Simulation summary

triclinic YWO4 (P-1)
functional: DFT (r2SCAN)
bulk elastic modulus: 102 GPa